compound  symmetry  case  method  result
Pb₆SeTe₅  P3̄m1  +2% uniaxial strain parallel to [112̄0]  r²SCAN  volume per atom 34.2 Å3/atom
TaNbS2Se2  P-6m2  -  PBE+D3(BJ)  volumetric mass density 6.865 g/cm3; average nearest-neighbor distance 2.532 Å; length of lattice vector a 3.363 Å; length of lattice vector c 12.24 Å; ⟨d⟩ from the Nb site to its 6 NNs 2.479 Å